Relaxed structures from a DFT study of these cases:
- interstitial C in ScSi (Cmcm)
- interstitial C next to a vacancy of Sc in ScSi (Cmcm)
- C on Si's site in ScSi (Cmcm)

They can include metastable forms and reference structures, such as a clean host or a free molecule. Learned potentials proposed many of the starting structures, and made any amorphous part.

A periodic cell (CSc96Si96), relaxed in r2SCAN:
193
Lattice="15.961 0 0 -7.9805 9.8928 -10.9964 -7.9805 9.8928 10.9964" pbc="T T T"
Si -5.954 10.677 -10.059
Si -1.995 10.688 -10.076
Si 1.964 10.677 -10.059
Sc -8.014 11.261 -8.293
Sc 4.023 11.261 -8.293
Si -5.985 9.084 -8.242
Si -1.995 9.094 -8.24
Si 1.995 9.084 -8.242
Si 5.985 9.072 -8.235
Sc -3.98 11.265 -8.235
Sc -0.01 11.265 -8.235
Sc -3.992 8.512 -6.408
Sc 0.002 8.512 -6.408
Sc 3.999 8.51 -6.412
Sc 7.972 8.51 -6.412
Si -6 10.69 -6.427
Si -1.995 10.685 -6.406
Si 2.01 10.69 -6.427
Si 5.985 10.681 -6.427
Sc -9.976 13.456 -6.42
Sc -5.993 13.461 -6.425
Sc -1.995 13.46 -6.409
Sc 2.003 13.461 -6.425
Si -0.006 4.143 -4.552
Si 3.995 4.148 -4.585
Si 7.975 4.148 -4.585
Si 11.977 4.143 -4.552
Sc -1.995 6.306 -4.563
Sc 2.001 6.324 -4.587
Sc 5.985 6.319 -4.576
Sc 9.97 6.324 -4.587
Si -5.992 9.1 -4.585
Si -1.995 9.09 -4.579
Si 2.002 9.1 -4.585
Si 5.985 9.091 -4.574
Sc -7.985 11.269 -4.588
Sc -3.997 11.267 -4.586
Sc 0.007 11.267 -4.586
Sc 3.994 11.269 -4.588
Si -7.985 14.041 -4.588
Si -3.996 14.038 -4.583
Si 0.006 14.038 -4.583
Si 3.994 14.041 -4.588
Sc 2.018 3.576 -2.753
Sc 5.985 3.571 -2.75
Sc 9.953 3.576 -2.753
Si 3.997 5.745 -2.752
Si 7.974 5.745 -2.752
Si -4.006 5.772 -2.756
Si 0.016 5.772 -2.756
Sc -3.995 8.532 -2.752
Sc 0.005 8.532 -2.752
Si -5.99 10.696 -2.752
Si -1.995 10.692 -2.752
Si 2 10.696 -2.752
Si 5.985 10.692 -2.751
Sc -9.976 13.464 -2.753
Sc -5.991 13.464 -2.752
Sc -1.995 13.461 -2.752
Sc 2.001 13.464 -2.752
Si -11.968 15.635 -2.752
Si -7.983 15.635 -2.752
Si -3.997 15.634 -2.752
Si 0.007 15.634 -2.752
Sc 3.992 8.522 -2.746
Sc 7.979 8.522 -2.746
Sc -1.995 3.528 -2.59
Sc 0.116 1.416 -0.916
Sc 3.997 1.377 -0.916
Sc 7.973 1.377 -0.916
Sc 11.855 1.416 -0.916
C 13.966 1.925 -0.916
Si 0.094 4.245 -0.916
Si 3.999 4.154 -0.916
Si 7.971 4.154 -0.916
Si 11.876 4.245 -0.916
Sc -1.995 6.325 -0.916
Sc 5.985 6.329 -0.916
Sc 2.019 6.352 -0.916
Sc 9.951 6.352 -0.916
Si -5.988 9.11 -0.916
Si -1.995 9.099 -0.916
Si 1.998 9.11 -0.916
Si 5.985 9.111 -0.916
Sc -7.984 11.273 -0.916
Sc -3.992 11.271 -0.916
Sc 0.002 11.271 -0.916
Sc 3.993 11.273 -0.916
Si -7.983 14.043 -0.916
Si -3.996 14.038 -0.916
Si 0.006 14.038 -0.916
Si 3.993 14.043 -0.916
Sc -9.976 16.213 -0.916
Sc -5.988 16.214 -0.916
Sc -1.995 16.162 -0.916
Sc 1.998 16.214 -0.916
Si -1.995 18.861 -0.916
Si 13.966 0.817 0.77
Sc -1.995 3.528 0.757
Sc 2.018 3.576 0.921
Sc 5.985 3.571 0.918
Sc 9.953 3.576 0.921
Si 3.997 5.745 0.919
Si 7.974 5.745 0.919
Si -4.006 5.772 0.923
Si 0.016 5.772 0.923
Sc -3.995 8.532 0.919
Sc 0.005 8.532 0.919
Sc 3.992 8.522 0.913
Sc 7.979 8.522 0.913
Si -5.99 10.696 0.919
Si -1.995 10.692 0.919
Si 2 10.696 0.919
Si 5.985 10.692 0.918
Sc -9.976 13.464 0.92
Sc -5.991 13.464 0.919
Sc -1.995 13.461 0.919
Sc 2.001 13.464 0.919
Si -11.968 15.635 0.92
Si -7.983 15.635 0.92
Si -3.997 15.634 0.919
Si 0.007 15.634 0.919
Sc -11.962 18.404 0.923
Sc -7.989 18.404 0.923
Sc -3.984 18.426 0.911
Sc -0.006 18.426 0.911
Si -0.006 4.143 2.719
Si 11.977 4.143 2.719
Sc -1.995 6.306 2.73
Sc 5.985 6.319 2.743
Si -1.995 9.09 2.746
Si 5.985 9.091 2.741
Sc -1.995 16.209 2.744
Si 3.995 4.148 2.753
Si 7.975 4.148 2.753
Sc 2.001 6.324 2.754
Sc 9.97 6.324 2.754
Si -5.992 9.1 2.752
Si 2.002 9.1 2.752
Sc -7.985 11.269 2.755
Sc -3.997 11.267 2.753
Sc 0.007 11.267 2.753
Sc 3.994 11.269 2.755
Si -7.985 14.041 2.755
Si -3.996 14.038 2.75
Si 0.006 14.038 2.75
Si 3.994 14.041 2.755
Sc -9.976 16.214 2.755
Sc -5.988 16.21 2.754
Sc 1.998 16.21 2.754
Si -3.985 5.734 4.568
Si -0.005 5.734 4.568
Si 3.991 5.739 4.584
Si 7.98 5.739 4.584
Sc -3.992 8.512 4.576
Sc 0.002 8.512 4.576
Sc 3.999 8.51 4.579
Sc 7.972 8.51 4.579
Si -6 10.69 4.594
Si -1.995 10.685 4.573
Si 2.01 10.69 4.594
Si 5.985 10.681 4.594
Sc -9.976 13.456 4.587
Sc -5.993 13.461 4.593
Sc -1.995 13.46 4.577
Sc 2.003 13.461 4.593
Si -11.966 15.627 4.596
Si -7.986 15.627 4.596
Si -3.99 15.632 4.58
Si -0.001 15.632 4.58
Sc -1.995 6.321 6.409
Sc 1.992 6.318 6.41
Sc 5.985 6.317 6.42
Sc 9.979 6.318 6.41
Si -5.985 9.084 6.409
Si -1.995 9.094 6.407
Si 1.995 9.084 6.409
Si 5.985 9.072 6.402
Sc -3.98 11.265 6.402
Sc -0.01 11.265 6.402
Sc -8.014 11.261 6.46
Sc 4.023 11.261 6.46
Sc -3.982 8.511 8.241
Sc -0.008 8.511 8.241
Si -5.954 10.677 8.227
Si -1.995 10.688 8.243
Si 1.964 10.677 8.227
Sc 3.996 8.533 8.253
Sc 7.975 8.533 8.253
Si 5.985 10.71 8.394
Si -5.967 9.092 10.08
Si -1.995 9.094 10.08
Si 1.977 9.092 10.08

A periodic cell (CSc95Si96), relaxed in r2SCAN:
192
Lattice="15.961 0 0 -7.9805 9.8928 -10.9964 -7.9805 9.8928 10.9964" pbc="T T T"
Si -1.992 10.693 -10.078
Si 1.998 10.695 -10.083
Si -5.993 9.108 -8.265
Si 5.99 9.097 -8.26
Sc -7.984 11.279 -8.255
Sc -4.003 11.271 -8.264
Sc 3.999 11.271 -8.26
Si -1.996 9.101 -8.246
Si 1.996 9.102 -8.247
Sc 0.003 11.27 -8.246
Sc -3.996 8.514 -6.419
Sc 0.001 8.518 -6.405
Sc 3.994 8.523 -6.421
Sc 7.979 8.52 -6.421
Si -5.991 10.691 -6.422
Si -2.004 10.695 -6.42
Si 2.002 10.694 -6.417
Si 5.989 10.691 -6.422
Sc -9.972 13.466 -6.421
Sc -5.992 13.463 -6.423
Sc -2.003 13.464 -6.427
Sc 2.003 13.465 -6.422
Si 4.016 4.163 -4.599
Si 7.985 4.152 -4.585
Sc -1.988 6.301 -4.576
Sc 1.989 6.304 -4.573
Sc 5.994 6.33 -4.585
Sc 9.974 6.328 -4.575
Si -5.989 9.098 -4.585
Si -2.003 9.102 -4.587
Si 2.005 9.101 -4.584
Si 5.988 9.102 -4.586
Sc -7.981 11.271 -4.585
Sc -3.998 11.267 -4.586
Sc 0 11.271 -4.587
Sc 3.997 11.271 -4.585
Si -7.981 14.042 -4.583
Si -3.996 14.034 -4.587
Si 0 14.037 -4.587
Si 3.995 14.04 -4.586
Si 12.034 4.169 -4.545
Si -0.109 4.116 -4.344
C -0.03 2.983 -2.749
Sc 2.092 3.556 -2.749
Sc 5.993 3.572 -2.749
Sc 9.959 3.581 -2.749
Si -3.991 5.748 -2.749
Si 4.01 5.748 -2.749
Si 7.976 5.747 -2.749
Si 0.011 5.895 -2.749
Sc -3.992 8.512 -2.749
Sc 3.997 8.522 -2.749
Sc 7.977 8.522 -2.749
Sc 0.002 8.577 -2.749
Si -5.988 10.69 -2.749
Si -2.003 10.694 -2.749
Si 2.003 10.698 -2.749
Si 5.988 10.693 -2.749
Sc -9.973 13.461 -2.749
Sc -5.989 13.459 -2.749
Sc -1.998 13.46 -2.749
Sc 1.998 13.463 -2.749
Si -11.969 15.624 -2.749
Si -7.982 15.624 -2.749
Si -3.991 15.617 -2.749
Si -0.003 15.627 -2.749
Si -0.109 4.116 -1.154
Sc -0.036 1.446 -1.109
Si 12.034 4.169 -0.953
Sc 4.008 1.375 -0.914
Sc 7.98 1.377 -0.917
Sc 11.96 1.376 -0.923
Si 4.016 4.163 -0.899
Si 7.985 4.152 -0.913
Sc -1.988 6.301 -0.922
Sc 1.989 6.304 -0.925
Sc 5.994 6.33 -0.914
Sc 9.974 6.328 -0.923
Si -5.989 9.098 -0.913
Si -2.003 9.102 -0.912
Si 2.005 9.101 -0.915
Si 5.988 9.102 -0.912
Sc -7.981 11.271 -0.913
Sc -3.998 11.267 -0.912
Sc 0 11.271 -0.912
Sc 3.997 11.271 -0.913
Si -7.981 14.042 -0.915
Si -3.996 14.034 -0.911
Si 0 14.037 -0.911
Si 3.995 14.04 -0.912
Sc -9.975 16.212 -0.917
Sc -5.986 16.211 -0.919
Sc -2 16.191 -0.907
Sc 1.997 16.202 -0.915
Si -2.012 18.954 -0.915
Sc 1.938 3.585 0.845
Si 1.976 0.81 0.878
Si 13.97 0.803 0.875
Sc -1.959 3.579 0.894
Sc 5.994 3.577 0.925
Sc 9.987 3.579 0.902
Si -3.997 5.737 0.906
Si 7.986 5.746 0.921
Si -0.003 5.769 0.925
Si 3.988 5.756 0.92
Sc -3.996 8.514 0.921
Sc 0.001 8.518 0.907
Sc 3.994 8.523 0.923
Sc 7.979 8.52 0.923
Si -5.991 10.691 0.923
Si -2.004 10.695 0.922
Si 2.002 10.694 0.919
Si 5.989 10.691 0.924
Sc -9.972 13.466 0.923
Sc -5.992 13.463 0.925
Sc -2.003 13.464 0.929
Sc 2.003 13.465 0.924
Si -11.965 15.636 0.922
Si -7.98 15.643 0.907
Si -3.999 15.628 0.924
Si 0.002 15.639 0.918
Sc -11.969 18.411 0.919
Sc -7.98 18.417 0.905
Sc -3.995 18.409 0.918
Sc -0.003 18.426 0.895
Si 3.967 4.147 2.729
Si 11.983 4.149 2.734
Si -0.002 4.165 2.736
Si 7.987 4.153 2.749
Sc -1.987 6.333 2.746
Sc 1.984 6.331 2.749
Si -1.996 9.101 2.748
Si 1.996 9.102 2.749
Sc 0.003 11.27 2.748
Si 0.007 14.046 2.75
Sc -5.997 16.223 2.749
Sc -1.995 16.22 2.742
Sc 1.996 16.221 2.744
Sc 5.985 6.327 2.756
Sc 9.977 6.329 2.754
Si -5.993 9.108 2.766
Si 5.99 9.097 2.761
Sc -7.984 11.279 2.756
Sc -4.003 11.271 2.766
Sc 3.999 11.271 2.762
Si -4.013 14.04 2.769
Si 4.003 14.042 2.764
Si -7.983 14.058 2.762
Sc -9.968 16.225 2.753
Si -3.984 5.743 4.576
Si 3.981 5.736 4.574
Si 7.983 5.746 4.58
Si 0 5.75 4.591
Sc -3.988 8.519 4.579
Sc 0.001 8.524 4.593
Sc 3.985 8.516 4.58
Sc 7.977 8.533 4.603
Si -6.004 10.703 4.62
Si -1.992 10.693 4.579
Si 1.998 10.695 4.584
Si 5.99 10.696 4.623
Sc -9.94 13.472 4.604
Sc -1.987 13.469 4.573
Sc 2.006 13.471 4.596
Si -11.977 15.63 4.592
Si -3.993 15.648 4.578
Si 0.005 15.639 4.578
Si -7.984 15.662 4.574
Sc -6.043 13.478 4.654
Sc -1.995 6.319 6.415
Sc 1.994 6.319 6.418
Sc 5.981 6.298 6.405
Sc 9.978 6.31 6.413
Si -5.974 9.07 6.41
Si -1.991 9.097 6.413
Si 1.99 9.098 6.414
Si 5.969 9.061 6.413
Sc -3.972 11.267 6.413
Sc -0.001 11.27 6.415
Sc 3.979 11.268 6.421
Sc -8.016 11.339 6.608
Sc -3.97 8.49 8.247
Sc 0 8.514 8.247
Sc 3.962 8.475 8.247
Sc 7.98 8.503 8.247
Si -5.901 10.6 8.247
Si 5.896 10.57 8.247
Si -1.989 10.689 8.247
Si 1.994 10.696 8.247
Si -5.974 9.07 10.084
Si -1.991 9.097 10.081
Si 1.99 9.098 10.08

A periodic cell (CSc95Si96), relaxed in r2SCAN:
192
Lattice="15.961 0 0 -7.9805 9.8928 -10.9964 -7.9805 9.8928 10.9964" pbc="T T T"
Si -1.995 10.696 -10.086
Si 5.985 10.616 -10.02
Si -5.991 9.103 -8.256
Si -1.995 9.095 -8.258
Si 2.001 9.103 -8.256
Sc -4.005 11.265 -8.267
Sc 0.015 11.265 -8.267
Si 5.985 9.057 -8.225
Sc -7.973 11.262 -8.234
Sc 3.983 11.262 -8.234
Sc -3.992 8.512 -6.422
Sc 0.002 8.512 -6.422
Sc 3.985 8.517 -6.407
Sc 7.986 8.517 -6.407
Si -5.982 10.688 -6.413
Si -1.995 10.689 -6.43
Si 1.991 10.688 -6.413
Si 5.985 10.695 -6.415
Sc -9.976 13.472 -6.399
Sc -5.972 13.461 -6.402
Sc -1.995 13.458 -6.435
Sc 1.982 13.461 -6.402
Si 3.985 4.148 -4.578
Si 7.986 4.148 -4.578
Si -0.059 4.175 -4.553
Si 12.029 4.175 -4.553
Sc -1.995 6.3 -4.586
Sc 2.002 6.331 -4.585
Sc 5.985 6.325 -4.585
Sc 9.968 6.331 -4.585
Si -5.982 9.098 -4.58
Si -1.995 9.095 -4.594
Si 1.992 9.098 -4.58
Si 5.985 9.097 -4.58
Sc -7.98 11.273 -4.583
Sc -3.985 11.265 -4.586
Sc -0.005 11.265 -4.586
Sc 3.99 11.273 -4.583
Si -7.973 14.049 -4.573
Si -3.985 14.037 -4.584
Si -0.006 14.037 -4.584
Si 3.983 14.049 -4.573
Sc 1.981 3.581 -2.753
Sc 9.99 3.581 -2.753
Si 3.992 5.749 -2.751
Si 7.978 5.749 -2.751
Si -4.006 5.786 -2.781
Si 0.016 5.786 -2.781
Sc -3.986 8.522 -2.752
Sc -0.004 8.522 -2.752
Sc 3.992 8.523 -2.752
Sc 7.978 8.523 -2.752
Si -5.984 10.694 -2.751
Si 1.993 10.694 -2.751
Si -3.982 15.63 -2.75
Sc 5.985 3.578 -2.744
Si -1.995 10.68 -2.75
Si 5.985 10.694 -2.75
Sc -9.976 13.47 -2.746
Sc -5.982 13.465 -2.744
Sc -1.995 13.454 -2.747
Sc 1.992 13.465 -2.744
Si -11.976 15.644 -2.743
Si -7.975 15.644 -2.743
Si -0.008 15.63 -2.75
C -1.995 3.508 -0.999
Si -0.223 4.119 -1.045
Si 12.194 4.119 -1.045
Sc -0.138 1.439 -0.937
Sc 3.982 1.38 -0.919
Sc 7.988 1.38 -0.919
Sc 12.109 1.439 -0.937
Si 3.959 4.154 -0.919
Si 8.012 4.154 -0.919
Sc -1.995 6.255 -0.929
Sc 1.977 6.335 -0.924
Sc 5.985 6.32 -0.916
Sc 9.994 6.335 -0.924
Si -5.985 9.098 -0.919
Si -1.995 9.078 -0.915
Si 1.994 9.098 -0.919
Si 5.985 9.098 -0.918
Sc -7.979 11.272 -0.916
Sc -3.988 11.265 -0.915
Sc -0.002 11.265 -0.915
Sc 3.989 11.272 -0.916
Si -7.978 14.047 -0.916
Si -3.988 14.037 -0.915
Si -0.003 14.037 -0.915
Si 3.988 14.047 -0.916
Sc -9.976 16.221 -0.914
Sc -5.975 16.219 -0.915
Sc -1.995 16.21 -0.911
Sc 1.984 16.219 -0.915
Si 1.954 0.805 0.893
Si 10.017 0.805 0.893
Sc 1.925 3.57 0.87
Sc 5.985 3.575 0.905
Sc 10.045 3.57 0.87
Si -3.984 5.715 0.919
Si -0.006 5.715 0.919
Si 3.98 5.745 0.911
Si 7.991 5.745 0.911
Sc -3.986 8.504 0.912
Sc -0.004 8.504 0.912
Sc 3.989 8.518 0.916
Sc 7.982 8.518 0.916
Si -5.983 10.688 0.916
Si -1.995 10.679 0.916
Si 1.992 10.688 0.916
Si 5.985 10.687 0.914
Sc -9.976 13.467 0.912
Sc -5.985 13.462 0.915
Sc -1.995 13.454 0.921
Sc 1.994 13.462 0.915
Si -11.974 15.642 0.916
Si -7.978 15.642 0.916
Si -3.986 15.627 0.92
Si -0.004 15.627 0.92
Sc -11.982 18.417 0.905
Sc -7.969 18.417 0.905
Sc -3.987 18.397 0.919
Sc -0.004 18.397 0.919
Sc -1.995 3.529 1.139
Si 3.973 4.14 2.728
Si 7.997 4.14 2.728
Sc 1.987 6.319 2.739
Sc 5.985 6.314 2.739
Sc 9.984 6.319 2.739
Si -5.981 9.092 2.745
Si 1.991 9.092 2.745
Si 5.985 9.084 2.74
Sc -7.981 11.264 2.744
Sc 3.991 11.264 2.744
Si -7.978 14.04 2.748
Si 3.988 14.04 2.748
Sc -9.976 16.218 2.744
Sc -5.98 16.214 2.744
Sc 1.99 16.214 2.744
Si 0.04 4.165 2.794
Si 11.931 4.165 2.794
Sc -1.995 6.325 2.773
Si -1.995 9.093 2.754
Sc -3.989 11.262 2.751
Sc -0.001 11.262 2.751
Si -3.993 14.034 2.755
Si 0.003 14.034 2.755
Sc -1.995 16.195 2.757
Si 3.987 5.732 4.569
Si 7.984 5.732 4.569
Si -3.998 5.76 4.608
Si 0.008 5.76 4.608
Sc -3.993 8.523 4.592
Sc 0.003 8.523 4.592
Sc 3.984 8.511 4.57
Sc 7.986 8.511 4.57
Si -5.99 10.689 4.581
Si -1.995 10.69 4.589
Si 2 10.689 4.581
Si 5.985 10.684 4.586
Sc -9.976 13.462 4.562
Sc -5.997 13.467 4.598
Sc -1.995 13.461 4.588
Sc 2.007 13.467 4.598
Si -11.98 15.626 4.58
Si -7.971 15.626 4.58
Si -3.993 15.632 4.582
Si 0.002 15.632 4.582
Sc -1.995 6.329 6.428
Sc 2.007 6.326 6.423
Sc 5.985 6.295 6.396
Sc 9.964 6.326 6.423
Si 5.985 9.044 6.388
Si -5.994 9.108 6.421
Si -1.995 9.1 6.423
Si 2.004 9.108 6.421
Sc -7.992 11.273 6.4
Sc -4 11.271 6.424
Sc 0.01 11.271 6.424
Sc 4.002 11.273 6.4
Sc 3.998 8.504 8.236
Sc 7.973 8.504 8.236
Si 5.985 10.613 8.175
Si -1.995 10.698 8.249
Sc -4.001 8.528 8.253
Sc 0.011 8.528 8.253
Si -6.022 10.709 8.257
Si 2.032 10.709 8.257
Si -6.014 9.107 10.073
Si -1.995 9.102 10.078
Si 2.023 9.107 10.073
Si 5.985 9.099 10.072

A periodic cell (CSc95Si96), relaxed in r2SCAN:
192
Lattice="15.961 0 0 -7.9805 9.8928 -10.9964 -7.9805 9.8928 10.9964" pbc="T T T"
Si -6.003 10.692 -10.096
Si -1.995 10.683 -10.072
Si 2.012 10.692 -10.096
Si 5.985 10.692 -10.105
Si -5.994 9.099 -8.255
Si 2.004 9.099 -8.255
Sc -7.984 11.27 -8.253
Sc -3.998 11.262 -8.252
Sc 0.008 11.262 -8.252
Sc 3.994 11.27 -8.253
Si -1.995 9.083 -8.245
Si 5.985 9.099 -8.244
Sc -3.994 8.516 -6.416
Sc 0.004 8.516 -6.416
Sc 3.994 8.524 -6.417
Sc 7.977 8.524 -6.417
Si -5.99 10.693 -6.418
Si -1.995 10.684 -6.419
Si 1.999 10.693 -6.418
Si 5.985 10.696 -6.418
Sc -9.976 13.467 -6.415
Sc -5.99 13.463 -6.413
Sc -1.995 13.457 -6.414
Sc 2 13.463 -6.413
Si 4.001 4.155 -4.58
Si 7.97 4.155 -4.58
Sc -1.995 6.297 -4.56
Sc 5.985 6.332 -4.583
Sc 2.023 6.351 -4.572
Sc 9.948 6.351 -4.572
Si -5.989 9.109 -4.583
Si -1.995 9.093 -4.584
Si 1.999 9.109 -4.583
Si 5.985 9.112 -4.584
Sc -7.983 11.276 -4.583
Sc -3.991 11.269 -4.585
Sc 0.001 11.269 -4.585
Sc 3.993 11.276 -4.583
Si -7.982 14.046 -4.58
Si -3.995 14.04 -4.578
Si 0.005 14.04 -4.578
Si 3.992 14.046 -4.58
Si 0.021 4.231 -4.538
Si 11.95 4.231 -4.538
Sc 3.997 8.527 -2.752
Sc 7.974 8.527 -2.752
Si -5.989 10.699 -2.751
Si -1.995 10.689 -2.751
Si 1.999 10.699 -2.751
Si 5.985 10.696 -2.75
Sc 2.035 3.588 -2.741
Sc 5.985 3.574 -2.746
Sc 9.936 3.588 -2.741
Si 4.006 5.75 -2.743
Si 7.964 5.75 -2.743
Si -4.009 5.767 -2.735
Si 0.019 5.767 -2.735
Sc -3.995 8.522 -2.748
Sc 0.005 8.522 -2.748
Sc -9.976 13.469 -2.745
Sc -5.99 13.469 -2.746
Sc -1.995 13.465 -2.744
Sc 2 13.469 -2.746
Si -11.969 15.64 -2.745
Si -7.982 15.64 -2.745
Si -3.995 15.645 -2.746
Si 0.005 15.645 -2.746
Sc -0.034 1.38 -0.96
Sc 12.005 1.38 -0.96
Si -0.046 4.174 -0.956
Si 12.016 4.174 -0.956
Sc 4 1.376 -0.907
Sc 7.97 1.376 -0.907
Si 3.998 4.151 -0.908
Si 7.973 4.151 -0.908
Sc -1.995 6.297 -0.923
Sc 2.009 6.331 -0.913
Sc 5.985 6.324 -0.913
Sc 9.962 6.331 -0.913
Si -5.991 9.105 -0.921
Si -1.995 9.091 -0.922
Si 2.001 9.105 -0.921
Si 5.985 9.1 -0.924
Sc -7.983 11.274 -0.915
Sc -3.995 11.27 -0.918
Sc 0.004 11.27 -0.918
Sc 3.993 11.274 -0.915
Si -7.983 14.046 -0.91
Si -3.996 14.045 -0.915
Si 0.006 14.045 -0.915
Si 3.993 14.046 -0.91
Sc -9.976 16.216 -0.908
Sc -5.988 16.217 -0.911
Sc -1.995 16.218 -0.92
Sc 1.997 16.217 -0.911
Sc -1.995 3.573 0.917
Sc 1.985 3.574 0.898
Sc 5.985 3.567 0.925
Sc 9.986 3.574 0.898
Si -4.001 5.734 0.908
Si 0.011 5.734 0.908
Si 3.99 5.739 0.923
Si 7.981 5.739 0.923
Sc -3.992 8.509 0.903
Sc 0.002 8.509 0.903
Sc 3.992 8.514 0.909
Sc 7.978 8.514 0.909
Si -5.993 10.691 0.919
Si -1.995 10.686 0.904
Si 2.002 10.691 0.919
Si 5.985 10.685 0.921
Sc -9.976 13.457 0.918
Sc -5.993 13.463 0.928
Sc -1.995 13.464 0.912
Sc 2.002 13.463 0.928
Si -11.965 15.628 0.935
Si -7.986 15.628 0.935
Si -3.991 15.635 0.917
Si 0.001 15.635 0.917
Sc -11.973 18.405 0.918
Sc -7.978 18.405 0.918
Sc -3.977 18.412 0.906
Sc -0.013 18.412 0.906
Si 0 4.148 2.744
Si 3.983 4.141 2.749
Si 7.988 4.141 2.749
Si 11.97 4.148 2.744
Sc -1.995 6.321 2.745
Si 5.985 9.048 2.72
Si -5.982 9.086 2.738
Si -1.995 9.092 2.736
Si 1.992 9.086 2.738
Sc -3.979 11.265 2.732
Sc -0.012 11.265 2.732
Si -3.989 14.041 2.75
Si -0.002 14.041 2.75
Sc -5.982 16.214 2.746
Sc 1.992 16.214 2.746
Sc 1.996 6.319 2.752
Sc 5.985 6.308 2.755
Sc 9.975 6.319 2.752
Sc -7.997 11.256 2.766
Sc 4.007 11.256 2.766
Si -7.987 14.027 2.787
Si 3.997 14.027 2.787
Sc -9.976 16.192 2.778
Sc -1.995 16.214 2.756
Si -3.989 5.743 4.581
Si -0.001 5.743 4.581
Si 3.985 5.736 4.581
Si 7.986 5.736 4.581
Sc -3.981 8.512 4.575
Sc -0.009 8.512 4.575
Sc 3.994 8.519 4.577
Sc 7.977 8.519 4.577
Si -5.953 10.68 4.553
Si -1.995 10.687 4.573
Si 1.963 10.68 4.553
Sc -5.972 13.475 4.599
Sc -1.995 13.464 4.58
Sc 1.982 13.475 4.599
Si -11.989 15.641 4.597
Si -7.962 15.641 4.597
Si -3.985 15.639 4.58
Si -0.005 15.639 4.58
Si 5.985 10.653 4.658
Sc -9.976 13.388 4.756
C 5.985 11.783 6.318
Sc -1.995 6.323 6.413
Sc 1.995 6.326 6.416
Sc 5.985 6.279 6.414
Sc 9.976 6.326 6.416
Si 5.985 9.004 6.422
Si -5.972 9.099 6.41
Si -1.995 9.098 6.413
Si 1.981 9.099 6.41
Sc -7.874 11.314 6.378
Sc -3.98 11.272 6.41
Sc -0.01 11.272 6.41
Sc 3.883 11.314 6.378
Si 5.985 10.855 8.044
Sc -3.984 8.517 8.25
Sc -0.007 8.517 8.25
Sc 4.005 8.557 8.235
Sc 7.966 8.557 8.235
Si -1.995 10.692 8.249
Si -5.961 10.694 8.26
Si 1.97 10.694 8.26
Si -5.986 9.094 10.076
Si -1.995 9.096 10.084
Si 1.996 9.094 10.076
Si 5.985 9.082 10.087
